Simulation summary

double perovskite UZnBa2O6 (100) was studied in DFT (r2SCAN), where its surface formation energy equals 1.0 J m⁻². tetragonal zinc hafnium ruthenium oxide (ZnHfRuO6) (P-42_1m, tetragonal) was studied in DFT (r2SCAN) (remark: the magnetic order is undecided), where its largest local moment equals 1.04 μ_B, its saturation magnetization equals 0.22 T, its absolute value of the spin polarization at EF equals 100 % and its energetic preference for ferromagnetism over the lowest-lying alternative ordering equals 2.5 meV per magnetic atom. Within r2SCAN+rVV10, Fe2SeS2 (Pmmn) is found to have a magnetic moment per atom of 0.0 μB/atom. Y2TiSnO6 (P-6m2) was studied in r2SCAN+rVV10, where its calculated density equals 5.39 g/cc, its energy above the lowest-energy combination of other phases equals 274 meV per atom, its energy of cohesion equals 6.49 eV atom⁻¹ and its density of states at the Fermi energy equals 0.19 per eV per atom. orthorhombic ordered Cs0.25K0.5Li0.25Ge0.5Si0.5 (Pnma, orthorhombic) (start: r²SCAN) was studied in G0W0 from r2SCAN, where its G0W0-corrected r2SCAN minimum direct band gap equals 2.39 eV and its energy of the minimum direct gap above Eg in r²SCAN-based G₀W₀ equals 0.00 eV. trigonal Bi3SbTe6 (P-3m1, trigonal) was studied in r2SCAN+rVV10, where its ΔEf equals -0.2 eV atom⁻¹. Within r2SCAN+U, MnFe2IrO6 (C2/m) is found to have a ΔEf of -1.5 eV atom⁻¹. monoclinic cesium tungsten sulfide (Cs4WS5) (P2_1, monoclinic) was studied in evGW0, where its calculated E_gap equals 2.5 eV.